Computed values

compound  symmetry  case  theory  remark  result
the reaction Rh(acac)3* → Rh(CH3C(O)CC(CH3)O)(acac)2* + H* on Al/Rh-terminated RhAl(110)  -  acac: acetylacetonate  optB88-vdW//rev-vdW-DF2  this method puts whole depositions too far uphill; the surface itself rearranges; close to its periodic image, so may depend on the cell's size  reaction energy with each species adsorbed separately -2.11 eV
uncharged aqueous species [Zr(C5HF6O2)(OH)3(H2O)]  -  distorted octahedral, singlet, ligand bound by 2 carbonyl O; ligand, in any protonation state: hexafluoroacetylacetonate  B3LYP-D4/C-PCM with no outer waters  -  shortest bond length from Zr to the ligand's carbonyl O 2.239 Å; longest bond length from Zr to the ligand's carbonyl O 2.249 Å; shortest bond distance r(Zr–OH) 1.982 Å; maximum Zr–O bond length to a hydroxide ligand 2.001 Å; Zr–O(H2O) bond length 2.341 Å
SiO2(101) (α-cristobalite, 4.9 single silanols/nm²)  -  reaction Si-O-H* + GaMe3 → Si-O-GaMe2* + CH4 (next cycle's ligand exchange; following O-H* + SiCl4 → O-SiCl3* + HCl and then O-SiCl3* + H2O → O-SiCl2(OH)* + HCl and then O-SiCl2(OH)* + H2O → O-SiCl(OH)2* + HCl and then O-SiCl(OH)2* + H2O → O-Si(OH)3* + HCl; the grafted Si is bonded to one O of the surface), computational cell spanning 1.63 nm^2  HSE06-D3(BJ)//r2SCAN+rVV10  -  calculated E_gap (thin slab, incl. surface states, before reaction) 7.65 eV; ε_HOMO of the starting slab relative to the vacuum level -8.90 eV; slab LUMO energy relative to vacuum before the reaction step -1.25 eV; calculated electronic gap of the thin slab model with its surface states in the TS structure 6.11 eV; calculated HOMO–LUMO gap of the thin slab after reaction (including surface states, any gaseous by-product removed) 6.12 eV; energy of the slab's highest occupied state with respect to vacuum after reaction and desorption of any gaseous byproduct -7.52 eV
amorphous HfO2 with 6.7 OH per nm²  -  band of the Hf-O stretch of O bonded to Hf and Mo (the lower in wavenumber of 2 such; one mode per cell) at the reacting site after the step O-H* + MoO2Cl2 → O-MoO2Cl* + HCl, 1.2 nm² cell  PBEsol  such values missed their lab check in r2SCAN+rVV10; one small patch, and a learned potential made the glass; the product may have lower forms  vibrational frequency in the harmonic approximation 499 1/cm
hydroxylated alpha-phase Al2O3 (0001) with 15.3 × 10¹⁴ bridging OH groups per cm²  -  surface O atom (bonded to 2 Al, and to Cu of the adsorbate; accepting an H bond from O; 0.1 Å below the adsorbate-free surface's top heavy atom) beside the adsorbed product of the step O-H* + [Cu(iPr-amd)]2 → O-Cu2(iPr-amd)* + HiPr-amd (iPr-amd = N,N'-diisopropylacetamidinato), surface coverage 0.73 nm⁻²  r2SCAN+rVV10  the product may have lower forms  shortest O–Al bond 1.78 Å; distance from O to its farthest bonded Al neighbor 1.85 Å; bond length between surface O and adsorbate Cu 1.80 Å; H···acceptor distance of the hydrogen bond accepted from O 2.08 Å
non-crystalline In–Ga–Zn oxide with [In]:[Ga]:[Zn] = 3:1:1  -  In atom (neighbours O at 2.09, 2.11, 2.12, 2.16, 2.19 and 2.29 Å; nearest metal Zn at 3.25 Å; 2.58 Å from the defect) at interstitial H (charge +1; as a hydroxyl; nearest metals In at 2.6 Å, In at 2.6 Å, In at 2.6 Å, Ga at 2.7 Å and In at 2.8 Å)  HSE06 on r2SCAN geometries  such values missed their lab check, which had only other elements; a learned potential made the glass; includes a lasting rearrangement of the glass  ¹¹⁵In C_Q -154 MHz; EFG tensor asymmetry 0.68
reaction acac* → CH3C(O)CHC(CH2)O* + H* on Al/Cu-terminated θ-CuAl2(101)  -  acac: acetylacetonate  rev-vdW-DF2  not checked against measurements  reaction energy with each species adsorbed separately 0.11 eV
wurtzite Al0.67Sc0.33N(0001) film sandwiched between Ti-terminated TiN(111) electrodes under short-circuit conditions  -  8 cation planes thick, ordered alloy with zigzag chains of the rarer cation, rock-salt TiN strained to fit the film, single domain, with Si in place of all the outermost cations at its top interface, polarized toward the top interface  RPBE on r2SCAN+rVV10 geometries  not checked against measurements; the electrode is strained by up to 5.6%  out-of-plane electric field in the film (negative when opposite to the polarization) 6.5 MV/cm
amorphous Al2SiO5  -  one Ne atom  PBE0-D3(BJ) on r2SCAN+rVV10 geometries  not checked against measurements; a learned potential made the glass; in some cells counted from a lower form of the glass  insertion energy at the most favorable site (from the gas phase, negative when bound, median across 5 cells) 0.07 eV
4H-SiC  -  Mg–F defect pair (Mg_Si–F_C), 4H polytype, charge 0, spin 1/2, on the hexagonal site of C and the quasi-cubic site of Si, about C1 symmetry, nucleus: Si with 3 C at 1.85 to 1.86 Å, with the most spin  HSE06  this charge is never the stable one  N↑ − N↓ in the atom's Voronoi cell 0.446 electrons; PAW-sphere s spin population of the atom 0.037 electrons; N_p↑ − N_p↓ in the atom's PAW sphere 0.183 electrons; atomic d spin population ρ_d (PAW sphere) 0.003 electrons
h-BN  P63/mmc  B on N's site next to O on N's site, at the measured lattice, charge 0, spin 1/2, about C1 symmetry, nucleus: N with 3 B at 1.44 to 1.45 Å, 3.27 Å from the atom with the most spin, the lower in isotropic coupling's size of 2 such  HSE06  -  a_iso(¹⁴N) 3.10 MHz; axial part b of the ¹⁴N hyperfine interaction (A∥ = a_iso + 2b) 0.78 MHz; ¹⁴N NQCC -0.12 MHz; asymmetry parameter of the electric-field-gradient (EFG) tensor 0.10; N↑ − N↓ in the atom's Voronoi cell 0.016 electrons; PAW-sphere s spin population of the atom 0.001 electrons
heavily tellurium-doped AlN (P63mc, 2.78% of the nitrogen replaced, 1.3×10²¹ dopant atoms/cm³)  -  neutral dopant array, unrelaxed cell (undoped r2SCAN lattice), site symmetry m, SOC off  r2SCAN  not checked against measurements  CBM energy of the doped crystal relative to the pristine CBM, after alignment at the host cores -0.048 eV; unfolded weight at the conduction band edge E_c 65 %; Te character of the CBM 0.8 %; conduction band edge spin splitting (minority minus majority) -0.119 eV
reactant-side complex (gas-phase ligand exchange, ScBr3 + In(CH3)3 → Sc(CH3)Br2 + In(CH3)2Br)  -  multiplicity = 1  r2SCAN-D4//ωB97X-D3(BJ)  not checked against measurements  298 K enthalpy referenced to the isolated reactants -91.7 kJ mol⁻¹
amorphous In-Ga-O with In:Ga = 1:5  -  O atom (bonded to 4 Ga; 2.60 Å from the defect) at an O vacancy holding two H (charge 0; as two H on metals; the missing O was bonded to 3 Ga; nearest metals Ga at 1.9 Å, Ga at 1.9 Å, Ga at 2.1 Å, Ga at 3.1 Å and Ga at 3.6 Å)  HSE06 on r2SCAN geometries  such values missed their lab check; a learned potential made the glass  ¹⁷O quadrupolar coupling constant C_Q -4.67 MHz
β-Si3N4  -  Al–Al defect pair (Al_Si–Al_Si), charge -1, spin 1/2, about Cs symmetry, nucleus: Si with 4 N at 1.69 to 1.75 Å, 4.32 Å from the atom with the most spin, mean of 2 alike  r2SCAN on HSE06 geometries  -  N↑ − N↓ in the atom's Voronoi cell 0.000 electrons
the aqueous oxidation of the Ge-Ge bond of GeH2(OH)-GeH3 (a cluster model of germanium) by peracetic acid with HF  -  3 further explicit waters, etchant at 1 mol/L, its parts already together, multistep oxidation  ωB97M-V/SMD//B3LYP-D4  this method missed its lab check  complexation free energy at 25 °C (reactant complex minus separated reactants) 19.6 kJ mol⁻¹; free energy of activation from the separated reactants to the first transition state at 25 °C (Ge–O bond formation with 2 hydrogen transfers) 45.4 kJ mol⁻¹; ΔG_IM relative to the sum of the isolated reactants (adduct intermediate, T = 25 °C) 22.0 kJ mol⁻¹; relative free energy of the product complex (PC) at 25 °C, with the sum of the isolated reactants set to zero -368.6 kJ mol⁻¹
dissociation of adsorbed AlH(CH3)2 into adsorbed AlH(CH3) and CH3 on mixed Al/Ir-terminated IrAl(110) precovered with 3.9 aluminum atoms per nm²  -  periodic surface cell of 1.02 square nanometres  harmonic transition-state theory on RPBE//rev-vdW-DF2  an adsorbed state may be short-lived; the saddle is mainly another motion than the bond's breaking  common logarithm of the rate constant of the back reaction in s⁻¹ per site, at 300 °C and unit coverages -3.0
water attack facilitated by NH3(aq) on the SiN_x model cluster Si(NH2)2(OH)-N(SiH3)2 with rupture of the Si–N bond  -  3 added explicit waters, c(etchant) = 1 mol/L, along the associative path  ωB97M-V/SMD//B3LYP-D4  this method missed its lab check; probably overstates the barrier, as another protonated group would leave first; ωB97M-V's Si-N barriers are far below those from measured etch rates  maximum Gibbs energy rise from the reactants or any on- or off-path minimum to a later transition state at 25 °C 87.0 kJ mol⁻¹; log10(k_Eyring/s⁻¹) per bond at 25 °C with 1 mol/L etchant -2.4; log_10 of the per-bond second-order Eyring rate constant (M⁻¹ s⁻¹) at 25 °C in the dilute limit -0.5
Os  P6_3/mmc, No. 194  Ta diffusing by the vacancy mechanism, on the Os sublattice, in a pair with one Os vacancy  r2SCAN  -  QTAIM (Bader) net atomic charge of Ta at the saddle point 1.52 e; μ(Ta) at the transition state 0 μB; saddle-point relaxation volume 2.5 Å³; shortest Ta-Os interatomic distance at the saddle point 2.68 Å
the reaction SiCl3F* → SiCl3* + F* on Ni/Si-terminated NiSi(010) (axes b < a < c)  -  -  r2SCAN+rVV10//rev-vdW-DF2  not checked against measurements  reaction energy with each species adsorbed separately -1.22 eV
an interstitial H2 molecule in amorphous InGaZnO4  -  mean over sites beside voids  r2SCAN  a learned potential made the glass; not checked against measurements  barrier height of the easiest single hop of H2 to a new site, charge state 0 0.81 eV
cubic BP  -  Sc substituting for B  r2SCAN with HSE06 band edges  not converged with the cell's size; less sure for a partly filled d or f shell  (2+/1+) charge transition level above the VBM 0.32 eV; (2+/1+) charge transition level below the CBM 1.64 eV
amorphous In-Ga-Zn oxide (In:Ga:Zn = 1:1:2)  -  O atom (bonded to 2 Ga and 1 Zn; 2.78 Å from the defect) at an O vacancy holding two H (charge 0; as two H on metals; the missing O was bonded to 1 Ga and 2 Zn; nearest metals Ga at 1.9 Å, Zn at 1.9 Å, Zn at 2.1 Å, Zn at 3.1 Å and Ga at 3.3 Å)  HSE06 on r2SCAN geometries  such values missed their lab check; a learned potential made the glass  ¹⁷O quadrupolar coupling constant C_Q 5.68 MHz
amorphous In-Ga-O with In:Ga = 3:1  -  In atom (bonded to 5 O; 2.83 Å from the defect) at an O vacancy holding one H (charge +1; as H on metal; the missing O was bonded to 3 In; nearest metals In at 2.2 Å, In at 2.5 Å, In at 2.6 Å, In at 2.8 Å and Ga at 3.0 Å)  r2SCAN  not checked against measurements; a learned potential made the glass; without the cell's charged background, about 0.2 eV higher per unit of positive charge; with the core hole its sign may differ  initial-state In 1s binding energy relative to the average for indium in the defect-free film 0.10 eV; initial-state In 1s core-level binding energy shift relative to the same atom in the defect-free structure 0.18 eV
wurtzite GaN  P63mc  Cd on Ga's site next to Mn on Ga's site, charge -1, spin 2, about Cs symmetry, nucleus: Ga with 4 N at 1.90 to 1.96 Å, 3.2 Å from the atom with the most spin, mean of 2 alike  r2SCAN on HSE06 geometries  the isotropic part lacks core polarization; in a test radical the isotropic part was over 25% off the all-electron value  A_iso(⁶⁹Ga) 29.3 MHz; b(⁶⁹Ga) (axial hf term, A∥ = a + 2b) 1.69 MHz
non-crystalline In–Ga–Zn oxide with [In]:[Ga]:[Zn] = 3:2:1  -  O atom (neighbours Ga at 1.85 Å (which has 5 O), In at 2.08 Å (6 O), In at 2.15 Å (6 O)), defect-free quenched configuration #7, spectral broadening 1 eV, measured ZnO peak used as the energy calibration standard  r2SCAN with half a core hole  not checked against measurements; a learned potential made the glass  maximum cross-section σ_max of the 1st of 3 O K-edge absorption peaks 0.93 Mb; O K-edge absorption cross section at the 2nd of 3 peaks 1.06 Mb; σ_peak (O K-edge XAS, peak 3 of 3) 0.45 Mb
RuAl/Hf0.5Zr0.5O2/RuAl capacitor (polar Pca2_1 (001) film, (110) electrodes, short-circuited)  -  8 cation planes thick, ordered alloy, CsCl-type RuAl strained to fit the film, abrupt single-domain model, polarization counted from cubic fluorite, with 1 O added for each outermost cation at its top interface, polarized toward the top interface, planes counted from the interface that the polarization points away from  r2SCAN+rVV10  not checked against measurements  mean QTAIM charge of the cations in cation plane 7 2.66 e; mean QTAIM charge of the cations in cation plane 8 2.61 e
a shorted capacitor of polar (Pca21) ZrO2 (001) between W(110) electrodes  -  8 cation planes thick, bcc W strained to fit the film, abrupt single-domain model, polarization counted from cubic fluorite, with 1/2 O added and 1/2 H added for each outermost cation at its top interface, polarized away from the top interface  r2SCAN+rVV10  not checked against measurements; includes any change in the interface's reconstruction  energy change from the stoichiometric interface relative to O2 and H2 at 0 K, uncorrected -4.66 eV per OH added
Si–Ge oxidation by HO2⁻(aq) in SiGe modeled as the SiH2(GeH3)-GeH3 cluster  -  microsolvated by 4 additional H2O, c(etchant) = 1 mol/L, oxidation in multiple steps  ωB97M-V/C-PCM//B3LYP-D4  this method missed its lab check; ωB97M-V's barriers for Ge and SiGe are far above those from measured etch rates  Gibbs free energy barrier at 25 °C (largest rise from the reactants or any preceding minimum) 39.3 kJ mol⁻¹; log10(k_Eyring/s⁻¹) per bond at 25 °C with 1 mol/L etchant 5.9
reaction Ir(MeCp)(cod)* → Ir(cyclo[C(CH2)CHCHCHCH])(cod)* + H* on Ir(111) precovered with 5.6 NH per nm²  -  1.61 nm² cell, cod: 1,5-cyclooctadiene  r2SCAN+rVV10//rev-vdW-DF2  the same calculation in rev-vdW-DF2 missed its lab check on clean surfaces' barriers; the layer has a lower arrangement that the search missed; the barrier may be too high, as the path starts above the reactants' lowest state; the search may have missed a lower arrangement of the layer; it binds differently on the clean surface  ΔΔE_TS (covered − clean, each vs. gas phase) 0.85 eV
In-doped Σ13 (431)[-111] symmetric tilt grain boundary in bcc Mo  -  areal solute density 1/1.01 nm⁻²  RPBE  only its sign in r2SCAN was checked against measurements  change in Griffith work of interfacial separation per solute atom (Rice-Wang, negative if embrittling), solute kept at the site where cleavage finds it -1.41 eV
aqueous cleavage of the Si-O bond of Si(C6H5)(OH)2-OSiH3 (a cluster model of a low-k film or a silane's monolayer) by HF with H3O⁺  -  reactants plus 3 explicit H2O, preformed etchant complex conc. 1 M, associative mechanism  ωB97M-V/C-PCM//B3LYP-D4  this method missed its lab check  complexation free energy at 25 °C (reactant complex minus separated reactants) 19.9 kJ mol⁻¹; free energy of activation from the separated reactants to the first transition state at 25 °C (Si–F bond formation with 2 hydrogen transfers) 63.8 kJ mol⁻¹; Gibbs free energy at 25 °C of adduct intermediate Int1 referenced to the infinitely separated reactants 21.7 kJ mol⁻¹; Gibbs free energy change from the isolated reactants to the second transition state (hydrogen transfer) at 25 °C 43.0 kJ mol⁻¹; relative Gibbs energy of the adduct INT2 (25 °C, separated reactants as zero) 28.6 kJ mol⁻¹; Gibbs energy ΔG of transition state 3 (hydrogen transfer step) with respect to infinitely separated reactants at 25 °C 37.9 kJ mol⁻¹